a free-standing (111) film of 8 cation layers cut from polar orthorhombic (Pca21) ZrO2, polar axis c, with 1 × (OH⁻ added on the positive face and H⁺ added on the negative face) per 46 Å² cell
functional: one-shot HSE06 on r2SCAN+rVV10 orbitals and geometries
remark: not checked against measurements; sensitive to the arrangement of H; the k-mesh can miss a band edge
bulk-based EA of the positively polarized surface: 2.07 eV
EA (bulk band edge, negative polar face): 1.52 eV